Computed values

At the DD-r2SCAN level, an aluminum interstitial (Al_i) in wurtzite aluminum nitride (P63mc) (net magnetization 0 μB (q = +1), 1 μB (q = 0)) (remark: such values missed their lab check) shows an emission width at 0 K (hole capture at charge 0) of 0.51 eV.
According to r2SCAN+rVV10, a Cl atom (in Cl3Ge; bonded to Ge, and to Zr of the surface; one of 2 alike) of reacted GeCl4 (split into Cl3Ge (on O and Zr) and Cl (on Zr)) on clean m-ZrO2(-111) (adsorption density 0.75 nm⁻²) (remark: other products may be lower) has a bond length Cl-Ge of 2.18 Å, a bond length Cl-Zr (to the surface) of 3.00 Å and a height above the adsorbate-free surface's top heavy atom of 2.0 Å.
According to PBEsol on r2SCAN geometries, zirconium diffusion via vacancies in tetragonal tungsten disilicide (I4/mmm) (W sublattice, paired with V_W, rich limits at the elemental references or the onset of spontaneous vacancy formation, other compounds not considered) (remark: the same calculation in r2SCAN missed its lab check; may not be converged with the cell's size; an upper bound; diffusion in real samples may be far faster) has an activation energy of diffusion with equilibrium vacancies (W-rich) of 9.85 eV and an activation energy of diffusion with equilibrium vacancies (Si-rich) of 8.51 eV.
According to r2SCAN meta-GGA, an O atom (bonded to 2 Ga and 1 Zn; 2.58 Å from the defect) at interstitial H (charge -1; as a hydroxyl; nearest metals Ga at 2.5 Å, Zn at 2.5 Å, Ga at 2.5 Å, Ga at 2.5 Å and Ga at 2.7 Å) in a-In–Ga–Zn–O with cation ratio In:Ga:Zn = 1:4:1 (remark: such values missed their lab check; a learned potential made the glass; metals trap two of the electrons, and in HSE06 such forms are almost never as stable as charge +1; includes a lasting rearrangement of the glass) has a quadrupole coupling C_Q of ¹⁷O of 5.35 MHz and a field-gradient asymmetry η of 0.29.
According to HISS, Sc on Hf's site next to interstitial Cu in monoclinic HfO2 (P21/c) (net spin 0 μB at charge 0 and 1 μB at charge -1, in a metastable form at charge 0) (remark: one charge is never the lowest (negative U); from an extrapolated curve; such barriers missed their lab check, and real ones can be far lower) has a classical capture barrier from the configuration-coordinate curves (electron capture at charge 0) of 0.07 eV and a Marcus capture barrier (electron capture at charge 0) of 0.07 eV.
According to RPBE at r2SCAN's lattice, a pair made of a gallium dopant on a silicon site and a carbon interstitial (Ga_Si–C_i) in 4H-silicon carbide (4H polytype, charge 0, Cs symmetry, local vibrational mode: the only one, mainly a stretch of C-C) has a harmonic wavenumber of 1754 cm-1.
According to ωB97M-V//ωB97X-D3(BJ), the metathesis reaction BCl(CH3)2 + Al(CH3)3 → B(CH3)3 + Al(CH3)2Cl in the gas phase (remark: not checked against measurements) has an activation enthalpy at 298 K (from separated reactants, singlet path) of -23.2 kJ/mol.
At the r2SCAN+rVV10 level, a shorted capacitor of polar (Pca21) ZrO2 (001) between Ti-ended TiN(111) electrodes (8 cation planes thick, rock-salt TiN strained to fit the film, abrupt single-domain model, polarization counted from cubic fluorite, with 1/2 H added for each outermost cation at its top interface, polarized toward the top interface, at the interface that the polarization points toward) (remark: not checked against measurements; the film reconstructed here) shows an areal density of contacts from the film's H to the electrode's Ti of 10.0 per nm², a shortest length of contacts from the film's H to the electrode's Ti of 1.91 Å, a mean length of contacts from the film's H to the electrode's Ti of 2.02 Å, an areal density of contacts from the film's O to the electrode's Ti of 22.5 per nm², a shortest length of contacts from the film's O to the electrode's Ti of 2.06 Å and a mean length of contacts from the film's O to the electrode's Ti of 2.16 Å.
At the ωB97M-V/C-PCM//B3LYP-D4 level, the Si(OH)3-NHSiH3 + H2O reaction in aqueous solution (Si–N cleavage, silicon nitride cluster model) (in water alone, 1 additional explicit solvent water, associative mechanism) (remark: this method missed its lab check) shows a Gibbs energy of the reactant complex relative to the separated reactants (25 °C) of 13.6 kJ/mol, a Gibbs energy of the first transition state relative to the separated reactants (Si-O forms and 2 H transfers, 25 °C) of 102.5 kJ/mol, a Gibbs energy of the intermediate relative to the separated reactants (adduct, 25 °C) of 23.8 kJ/mol and a Gibbs energy of the product complex relative to the separated reactants (25 °C) of -14.9 kJ/mol.
According to HSE06-D3(BJ) on r2SCAN+rVV10 geometries, a bilayer of MoSiGeN4 (N-Ge-N-Mo-N-Si-N from the bottom) on MoSi2N4 in AbBcBbA CbBaBbC stacking (stacking listed bottom to top, anions in uppercase, layers strained to a common in-plane lattice constant) (remark: not checked against measurements; sensitive to the layer spacing, which this method didn't relax) has an energy relative to AbBcBbA BaAcAaB stacking of 54.16 meV per unit cell.
At the rev-vdW-DF2 level, SiH3 adsorbed on CsCl-type RuSi(110), Ru/Si termination, O precoverage 13.4 nm⁻² (0.97 nm² of surface per periodic cell) (remark: the surface itself rearranges; the layer rearranges into a lower form than its reference; the layer has a lower arrangement that the search missed; may include a further rebuilding of the surface) shows a net Bader charge on the adsorbate of 0.21 e, a work function change on adsorption of -0.30 eV and a highest harmonic wavenumber of the adsorbate of 2174 cm-1.
According to transition-state theory on PBEsol with r2SCAN+rVV10's prefactor, an isolated Sn adatom on Os(0001) (remark: the same calculation in r2SCAN+rVV10 missed its lab check on barriers) has a rate per path of hopping in the easiest direction (25 °C) of 1.4e+10 s⁻¹ and a rate per path of hopping in the easiest direction (100 °C) of 3.6e+10 s⁻¹.
At the r2SCAN-D4//ωB97X-D3(BJ) level, the gas-phase protolysis Ni(CH2CHCH2)Cp + H2O2 → Ni(OOH)Cp + CH3CHCH2 (remark: the same calculation in ωB97M-V missed its lab check on transition metals' reaction enthalpies) shows a reaction enthalpy at 298 K of 31.4 kJ/mol.
According to r2SCAN+rVV10//rev-vdW-DF2, the loss of one Cl atom from adsorbed TiCl4 to the Si/Ti-terminated Ti5Si3(0001) surface, leaving TiCl3* and Cl* (remark: the same calculation in rev-vdW-DF2 missed its lab check; run without spin, with rev-vdW-DF2's change with spin added; the program warned about an electronic state; it probably has a faster way to split) has an activation barrier from the adsorbed reactant of 0.09 eV and an energy of the transition state relative to the gas-phase reactant of -2.83 eV.
According to HISS, a pair made of a zirconium dopant on a silicon site and a zirconium dopant on a silicon site (ZrSi–ZrSi) in alpha-quartz silicon dioxide (net magnetization 1 μB (q = +1), 0 μB (q = 0)) (remark: it has rearranged away from the named sites; the pair isn't bound at some charges; such values missed their lab check) has a vertical emission energy if radiative (electron capture at charge +1) of 5.20 eV and a vertical photoionization energy (hole release from charge +1) of 3.77 eV.
At the RPBE//r2SCAN+rVV10 level, the ligand transfer F* + Al(CH3)3 → CH3* + AlF(CH3)2, which hands CH3 to a top Zr atom (originally bonded to 6 F) on β-phase ZrF4(100) (simulation cell with a 1.54 nm² cross-section parallel to the surface) (remark: r2SCAN+rVV10 missed its lab check on barriers; a higher saddle may lie on the way; a lower path may exist; a more strongly bound state lies off this path) shows an overall barrier (largest rise from any state to a later one, desorption included) of 0.67 eV.
At the r2SCAN ΔSCF on r2SCAN+rVV10 geometries level, a C atom (bonded to 2 H, N and C; C-N 1.40 Å, C-C 1.52 Å; one of 3 alike) of intact adsorbed Hf(NEt2)4 on 0.25 ML O(hcp)/Ru(0001)-(2×2) (adsorption density 0.57 nm⁻²) (remark: its lab check passed, but had no case like this) shows a core-level C 1s binding energy (from the Fermi level, calibrated to one measured line) of 285.14 eV.
According to LAK on r2SCAN geometries, an O atom (bonded to 1 In, 1 Ga and 2 Zn; 3.60 Å from the defect) at an O vacancy (charge +2; the missing O was bonded to 1 In, 1 Ga and 2 Zn; nearest metals Zn at 2.1 Å, Zn at 2.3 Å, In at 2.4 Å, Ga at 2.4 Å and Zn at 3.3 Å) in a-In–Ga–Zn–O with cation ratio In:Ga:Zn = 2:1:3 (remark: such values missed their lab check; a learned potential made the glass; the sign means little, as η is near 1) has a quadrupole coupling C_Q of ¹⁷O of -1.67 MHz.
At the HSE06 ΔSCF level, an added Cl atom (bonded to 1 Ga at 2.26 Å; 0.5 Å into the amorphous Al2O3 from the interface) at a Ga dangling bond (backed by two As and one O) with added Cl (charge 0; 0.1 Å into the In0.5Ga0.5As from the interface) in a stack of Al2O3 on cation-terminated In0.5Ga0.5As(001) (remark: atoms' shifts narrowly missed their lab check; one small model of the interface; the alloy is an ordered stand-in) shows a core-level Cl 2p3/2 binding energy (from the valence band maximum of In0.5Ga0.5As, calibrated to one measured line) of 197.92 eV.
According to DD-PBE0 on HSE06 geometries, a pair made of a boron dopant on a silicon site and an oxygen vacancy defect (BSi–VO) in tetragonal hafnium orthosilicate (I41/amd) (charge +2, spin 1/2, about Cs symmetry, nucleus: Hf with 8 O at 2.10 to 2.26 Å, 4.15 Å from the atom with the most spin, mean of 2 alike) has a net spin on the atom (in its Voronoi cell) of -0.001 electrons.
At the HSE06 on r2SCAN+rVV10 geometries level, antipolar orthorhombic Pbca ZrO2 with cation fractions of 6.25% germanium and 6.25% cerium (fully relaxed Zr28Ge2Ce2O64 supercell, one special quasi-random structure) (remark: not checked against measurements) shows a calculated band gap (counting any defect levels) of 3.8 eV.
According to r2SCAN meta-GGA, interstitial C next to a vacancy of Sc in Al2Sc (Fd-3m) (in a hole beside the vacant site) has a relaxation volume (192-site supercell) of 5.1 Å³, a distance from the defect atom to the nearest Al atom of 1.90 Å and a distance from the C defect atom to the center of the vacant site of 3.82 Å.
At the DFT (PBEsol) level, a periodic (110) heterostructure of alternating SrTiO3 and SrSnO3 perovskite layers (1 and 1 cation planes alternating, σ = 0, space group P21, pseudocubic a ≤ b, monodomain, T = 0 K, strain held fixed) (remark: the same calculation in r2SCAN+rVV10 missed its lab check; omits the quantum motion that keeps real SrTiO3 non-polar) shows a permittivity between fields of ±1 MV/cm (normal to the layers) of 33.8, a polarization induced by 1 MV/cm (normal to the layers) of 2.90 μC/cm² and an energy density stored at 1 MV/cm (normal to the layers) of 1.45 J/cm³.
According to RPBE on r2SCAN geometries, substitutional Be on the Ru site in amorphous Ru80P20 (averaged over sites) (remark: not checked against measurements; a learned potential made the glass) has a substitution energy (against bulk Be and bulk Ru) of -0.37 eV.
At the r2SCAN meta-GGA level, a rhodium dopant on a hafnium site (RhHf) in ordered Hf0.5Zr0.5O2 (Pc) (overall spin moment 1 μB when the defect charge is -2, 0 μB when it is -3, metastable arrangement when it is -2) (remark: such values missed their lab check) shows a relaxation energy (charge -2, from the geometry of charge -3) of 1.11 eV, a Huang Rhys factor (charge -2, from the geometry of charge -3) of 33, an effective phonon energy (charge -2, along the -2/-3 configuration coordinate) of 28 meV, a relaxation energy (charge -3, from the geometry of charge -2) of 1.12 eV, a Huang Rhys factor (charge -3, from the geometry of charge -2) of 35 and an effective phonon energy (charge -3, along the -2/-3 configuration coordinate) of 26 meV.
According to r2SCAN+rVV10, silicon dangling bond with two Si neighbors and one O neighbor, near the interface between Si(001) and SiO2 (1.2 Å into the Si from interface 1, total charge 0, reaction: Si-H + HCl → Si-Cl + H2) (remark: one path at one site in one model; not checked against measurements) has a reverse barrier of 2.24 eV.
At the ωB97M-V//r2SCAN+rVV10 level, Hf(NMe2)4 adsorbed on hydroxylated tetragonal SrTiO3(001), SrO-ended, with 3.3 OH that bridge two Sr and 3.3 lattice OH per nm² (coverage 0.83 per nm², intact) (remark: not checked against measurements; the real surface's reconstruction is left out; the surface is metastable, as it has a lower form; a bond of the surface opens) shows an adsorption energy (negative if bound) of -2.32 eV.
According to ωB97M-V//ωB97X-D3(BJ), gaseous Cu(NH3) (name: amminecopper) has a change in the anion's energy on relaxing from the neutral's geometry (the anion is in loosely held pieces) of -0.57 eV.
According to rev-vdW-DF2, NH2NH(ad) on an Ir(211) slab preloaded with 1.6 acac ligands per nm² (1.82 nm² cell, acac: acetylacetonate) (remark: this method missed its lab check on clean surfaces; the layer rearranges into a higher form than its reference, and a lower one may exist; the layer has a lower arrangement that the search missed; the search may have missed a lower arrangement of the layer) has a formation energy (against NH3(g) and H2(g)) of 0.20 eV.
According to TASK on r2SCAN+rVV10 geometries, a polar Pca2_1 HfO2(001) slab between the Ti faces of two TiN(111) electrodes shorted together (8 cation planes thick, rock-salt TiN strained to fit the film, abrupt single-domain model, polarization counted from cubic fluorite, with 1/2 O added for each outermost cation at its top interface, polarized toward the top interface) (remark: not checked against measurements) has a shift of the top interface's electron barrier from the stoichiometric interface's of -0.50 eV.
According to r2SCAN meta-GGA, rhombohedral LN (R3c) (LiNbO3 prototype, isotropic in-plane tensile strain in (11-20), out-of-plane dimension relaxed) has a strain normal to the plane (at 0.8% biaxial strain) of -0.5 %, a strain normal to the plane (at 2% biaxial strain) of -1.2 %, a strain normal to the plane (at 4% biaxial strain) of -2.2 % and a strain normal to the plane (at 6% biaxial strain) of -3.0 %.
According to r2SCAN meta-GGA, iron diffusion via vacancies in hexagonal tantalum disilicide (P6222) (occupying the Ta lattice site, associated with a missing Ta atom) has a Bader charge of Fe (at the transition state) of 0.15 e, a magnetic moment of Fe (at the transition state) of 1.89 μB, a relaxation volume (at the transition state) of -2.1 Å³, a shortest Fe-Si distance (at the transition state) of 2.42 Å and a shortest Fe-Ta distance (at the transition state) of 3.10 Å.